Computed values

Formula & Space group & System & Functional & Atomic volume [Å³ per atom] \\
\hline
AlBN2 & No. 44 & uniaxially strained by +1.6% along [010] & r2SCAN+D3(BJ) & 9.7 \\